Calculated properties

DFT-PBEsol gives a Hg atom occupying a Ga lattice site (Hg(Ga)) in a sheet of GaSe (gallium selenide) (biaxial strain ε_∥ = -1%, Hg doping level 25%) (remark: doubtful) a work function of 6.0 eV.
DFT-PBEsol gives a Br atom occupying a S lattice site (Br(S)) in a sheet of Ga1 In1 S1 Se1 (1-in-9 replacement) a work function of 4.3 eV.
DFT-PBE predicts that the (1 0 0) surface plane of Co1 Ni1 Si2 Ti1 (#119) (3.6 Å thick) has a work function of 4.3 eV.
Experiment gives PbS (Fm-3m) a work function of 4.8 eV. DFT-PBE predicts that the (1 1 0) surface plane of galena (lead sulfide) (#225) (10.4 Å thick) (remark: doubtful) has a work function of 4.1 eV.
DFT-r2SCAN predicts that the (11-20) surface plane of NiAs-type platinum monobismuthide (8.7 Å thick) has a work function of 4.3 eV.
DFT-PBE predicts that the (100) surface of HfTi5N6 (C2/m) (4.5 Å film) has a work function of 2.9 eV.
rev-vdW-DF2 gives an isolated sheet of I1 Mo1 P1 (#186) (1 monolayer) (remark: doubtful) a work function of 3.6 eV.
DFT-r2SCAN gives the (11-20) surface plane of Al1 N2 Ti1 (#156) (9.5 Å thick) a work function of 3.1 eV.